Simulation summary

At the HSE06 ΔSCF on r2SCAN geometries level, a Zn atom (neighbours O at 1.91, 1.97, 1.98, 2.16 and 2.47 Å; nearest metal In at 2.99 Å) in a-InGaZnO4 obtained at a quenching rate of 270 K ps⁻¹ (quenched structure 1, no defects) (remark: not checked against measurements; a learned potential made the glass) shows a Zn 2p core-level shift (CLS) from the mean Zn binding energy in the pristine film of 0.32 eV. At the HSE06 (partly with r2SCAN force constants) + T-matrix and Boltzmann transport level, Fe on Al's site in α-Al2O3 (R-3c) (charge +2, 3 unpaired electrons, no free-carrier scattering, 1e20 defects/cm³, averaged over directions) (remark: the same calculation in r2SCAN missed its lab check on dopants that give free carriers; the defect's scattering is probably a little low; leaves out scattering by the defect's spin or reorientation) shows a phonon thermal conductivity at 300 K with defect-induced force-constant changes but no mass difference of 33.6 W/m-K.